formula, space group, case, method, remark, result
InV₂O₆(0 1 0), P1̄, "O-terminated, with V beneath", r2SCAN+U, -, "surface relaxation Δz of the outer O atoms (relative to the slab center, outward positive) 0.20 Å"
Zn4B6O13, I-43m, Li on Zn's site, r2SCAN with HSE06 band edges, further charges may be stable, "no-phonon line energy for electron trapping by the defect in charge state 0 3.87 eV; lattice relaxation energy for electron capture by the 0 charge state 1.30 eV; average phonon energy ⟨ħω⟩ for electron trapping at a defect of charge 0 110 meV; lower-bound estimate of the Huang–Rhys parameter S for electron trapping in charge state 0 11.8; classical ΔE_b for nonradiative electron capture at charge 0 1.27 eV; free-to-bound emission peak (radiative electron capture, initial q = 0) 2.57 eV"
CoTiWO₆(101̄2), P3̄1c, "terminated by 2 O, with 2 O and TiW beneath, from the bulk band edges", r2SCAN+U, -, VBM depth below vacuum 7.15 eV
full-Heusler Ru₂TiGe(1 0 0), -, "terminated by half a plane of Ru, with TiGe beneath", DFT-r2SCAN, -, "surface relaxation Δz of the outer Ru atoms (relative to the slab center, outward positive) -0.24 Å"
CdZn4O5, I-4m2, Li on Cd's site, r2SCAN with HSE06 band edges, further charges may be stable, ε(0/-1) − E_v 0.28 eV; E_c − ε(0/-1) 1.60 eV
Cu₂Cr₃TaS₈(101̄1), R3̄m, "terminated by half a plane of Cr, with Cu beneath", DFT-r2SCAN, -, work function φ 4.67 eV
tetragonal TaRu(1 0 1), -, "TaRu-terminated, with TaRu beneath", DFT-r2SCAN, -, work function φ 4.49 eV
Mg₀.₅₂₄Y₀.₄₇₆NiSb, F4̄3m, chemically disordered alloy, DFT-r2SCAN, -, volume per atom 19.9 A^3/atom